Formula, Symmetry, Method, Volume [Å³/atom]
Ca2CdTe3, P-3m1, r²SCAN+D4, 30.7